Relaxed structures from a DFT study of P on S's site next to a vacancy of Mo in MoS2 (P63/mmc); 2H polytype, at the measured lattice

They can include metastable forms, forms that only their symmetry keeps from distorting, and reference structures, such as a clean host or a free molecule. Many lattices were held, and may come from another functional. Learned potentials proposed many of the starting structures, and made any amorphous part.

A supercell with the defect (39 Mo, 1 P and 79 S atoms, charge -3), relaxed in r2SCAN:
119
Lattice="12.676 0 0 1.5845 -2.7444 -12.324 1.5845 13.7222 0" pbc="T T T"
S 9.489 -1.85 -10.803
S 6.268 -1.792 -10.805
S 7.95 0.904 -10.795
S 11.172 0.87 -10.773
S 4.749 0.972 -10.805
S 9.523 3.636 -10.805
S 3.184 3.696 -10.793
S 6.349 3.676 -10.804
S 12.698 3.665 -10.798
S 4.752 6.436 -10.806
S 7.907 6.41 -10.815
S 11.066 6.401 -10.819
S 14.244 6.42 -10.809
S 12.637 9.136 -10.802
S 3.108 9.161 -10.812
S 6.268 9.195 -10.808
S 9.453 9.158 -10.811
S 12.729 -1.853 -10.681
S 14.331 0.868 -10.664
P 2.553 -1.458 -10.099
Mo 9.55 1.806 -9.252
Mo 4.767 4.619 -9.25
Mo 7.935 4.58 -9.256
Mo 11.089 4.58 -9.259
Mo 3.15 7.33 -9.25
Mo 6.336 7.348 -9.252
Mo 9.478 7.32 -9.263
Mo 12.634 7.311 -9.257
Mo 11.044 10.047 -9.252
Mo 7.863 10.091 -9.262
Mo 11.089 -1.004 -9.227
Mo 7.903 -0.932 -9.249
Mo 4.771 -0.795 -9.231
Mo 3.24 1.912 -9.196
Mo 6.365 1.851 -9.246
Mo 12.764 1.864 -9.222
Mo 14.265 4.609 -9.244
Mo 4.659 10.004 -9.236
Mo 14.212 9.986 -9.205
S 2.834 -1.625 -8.043
S 7.957 0.905 -7.703
S 11.172 0.867 -7.719
S 4.797 0.967 -7.656
S 9.523 3.64 -7.704
S 3.194 3.745 -7.672
S 6.357 3.683 -7.699
S 12.681 3.696 -7.693
S 4.759 6.439 -7.699
S 7.913 6.411 -7.702
S 11.058 6.4 -7.704
S 14.239 6.426 -7.696
S 3.133 9.125 -7.659
S 12.6 9.108 -7.679
S 6.305 9.184 -7.686
S 9.447 9.153 -7.712
S 7.881 11.901 -7.685
S 11.05 11.865 -7.691
S 1.631 1.065 -7.615
S 14.15 11.8 -7.627
S 1.581 -0.911 -4.644
S 4.749 -0.91 -4.639
S 7.922 -0.909 -4.634
S 11.09 -0.911 -4.64
S 3.171 1.836 -4.639
S 6.343 1.834 -4.632
S 9.512 1.831 -4.631
S 12.675 1.833 -4.639
S 1.585 4.574 -4.632
S 4.758 4.576 -4.632
S 7.929 4.573 -4.63
S 11.094 4.573 -4.628
S 3.168 7.317 -4.634
S 6.34 7.319 -4.635
S 9.51 7.318 -4.633
S 12.677 7.316 -4.632
S 4.751 10.07 -4.641
S 7.922 10.067 -4.638
S 11.091 10.066 -4.637
S 14.258 10.066 -4.641
Mo 1.584 0.92 -3.087
Mo 4.753 0.92 -3.078
Mo 7.925 0.918 -3.074
Mo 11.095 0.916 -3.073
Mo 3.17 3.661 -3.076
Mo 6.341 3.662 -3.074
Mo 9.512 3.658 -3.07
Mo 12.679 3.658 -3.073
Mo 1.585 6.404 -3.074
Mo 4.755 6.406 -3.078
Mo 7.925 6.405 -3.077
Mo 11.093 6.404 -3.073
Mo 3.167 9.151 -3.083
Mo 6.337 9.153 -3.083
Mo 9.506 9.151 -3.079
Mo 12.677 9.15 -3.081
Mo 4.749 11.899 -3.08
Mo 7.919 11.897 -3.081
Mo 11.092 11.897 -3.079
Mo 14.257 11.895 -3.084
S 3.165 1.831 -1.521
S 6.338 1.831 -1.52
S 9.512 1.827 -1.512
S 12.684 1.827 -1.516
S 1.585 4.574 -1.515
S 4.755 4.578 -1.52
S 7.927 4.576 -1.517
S 11.098 4.574 -1.512
S 3.171 7.324 -1.523
S 6.339 7.324 -1.524
S 9.508 7.322 -1.521
S 12.678 7.322 -1.519
S 1.584 10.067 -1.526
S 4.751 10.068 -1.528
S 7.92 10.067 -1.526
S 11.092 10.066 -1.525
S 3.164 12.815 -1.526
S 6.334 12.812 -1.524
S 9.505 12.809 -1.522
S 12.677 12.809 -1.52
